{"compound": "orthorhombic SrLaCuSi3", "space_group": "Cmmm", "method": "r2SCAN", "width of the photon-energy interval showing hyperbolic behaviour [eV]": 0.00, "chroma C*": 2, "L*": 71, "CIE a*": -2, "CIELAB yellow-blue coordinate b*": -1, "lowest plasma energy ħω_p over all polarisations [eV]": 2.29}
{"compound": "Mg2MnPd6", "space_group": "P42/mnm", "system": "(201) surface", "method": "r2SCAN", "vacuum work function [eV]": 4.31}